First-principles data

amorphous SiO2 with 4.1 OH per nm², band of the O-H stretch of OH bonded to Si (one mode per cell) at the reacting site after the step O-H* + O-Ru(EtCp)* → (O)2Ru* + EtCpH (earlier: Ru(EtCp)(dmpd) binds at O-H and loses dmpd as Hdmpd; dmpd = 2,4-dimethylpentadienyl), 1.5 nm² cell | rev-vdW-DF2 (remark: not checked against measurements; one small patch, and a learned potential made the glass; the product may have lower forms) | IR intensity per cell with the field normal to the surface 2.2 km/mol
otherwise H-saturated Si(110) surface, band of the bend of SiH bonded to two Cl and Ge (the higher in wavenumber of 2 such; one mode per cell) at the reacting site after the step SiHCl3(g) → SiHCl2* + Cl* (at two bonded surface atoms (bare Ge and bare Ge)), cell area 1.3 nm² | DFT (PBEsol) (remark: not checked against measurements; the product may have lower forms) | IR intensity per cell with the field normal to the surface 0.5 km/mol
β-Si₃N₄(0001) with NH₂ and NH coverages of 6.0 and 6.0 nm⁻², band of the N-H stretch of weakly hydrogen-bonded NH bonded to Hf and Si (one mode per cell) at the reacting site before the step N-Hf(NH2)(NEtMe)2* + NH3 → N-Hf(NH2)2(NEtMe)* + HNEtMe (earlier: Hf(NEtMe)4 binds at N-H and loses NEtMe as HNEtMe, then NH3 replaces the grafted group's NEtMe with NH2, releasing HNEtMe), cell area 1.5 nm² | DFT (PBEsol) (remark: not checked against measurements; rough, from few k-points) | IR band intensity per simulation cell (sum over both field directions parallel to the surface) 72 km/mol
a-Al₂O₃ terminated by OH at an areal density of 7.2 nm⁻², band of the bend of OH bonded to Al and Hf (one mode per cell) at the reacting site after the step O-H* + HfCl4 → O-HfCl3* + HCl, cell area 1.1 nm² | rev-vdW-DF2 (remark: not checked against measurements; one small patch, and a learned potential made the glass; other bonds also changed, which the equation doesn't show; the product may have lower forms) | IR intensity per cell with the field normal to the surface 20 km/mol